Simulation summary

Mo1 P1 (P6₃/mmc) | DFT-PBE | near-Fermi-level density of states (DOS, window half-width ≈ 0.2 eV): 0.445 states/eV per atom | mean Fermi velocity ⟨v_F⟩: 5.805 10⁵ m/s